{"compound": "Co1 Pd5", "space_group": "P-62m, hexagonal", "system": "+0.75% biaxial strain in the (10-10) plane", "method": "MEAM (force field)", "energy relative to the unstrained cell [meV/atom]": 1.678, "mean in-plane stress, positive in tension [GPa]": 2.541}
{"compound": "marcasite FeS2", "space_group": "Pnnm", "system": "+1.5% biaxial strain in the (001) plane, other dimensions held", "method": "WC", "energy relative to the unstrained cell [meV/atom]": 6.993, "mean in-plane stress, positive in tension [GPa]": 5.835}